## single N adatom on the Cu(100) surface
GGA-PBEsol results
remark: the same calculation in r2SCAN+rVV10 missed its lab check on barriers
hopping diffusion barrier in the easiest direction: 1.733 eV

## one Ir adatom on the Ru(0001) surface biaxially compressed by 3%
GGA-PBEsol results
remark: not checked against measurements
hopping diffusion barrier in the easiest direction: 0.397 eV

## a single Hf adatom on Hf(0001)
GGA-PBEsol results
remark: the same calculation in r2SCAN+rVV10 missed its lab check on barriers
hopping diffusion barrier in the easiest direction: 0.056 eV

## single W adatom on a pseudomorphic Ag monolayer on W(110)
GGA-PBEsol results
remark: not checked against measurements; the clean slab's structure differs between functionals; the added element's arrangement is assumed
hopping diffusion barrier in the easiest direction: 0.403 eV
barrier for exchange with a surface atom: 0.728 eV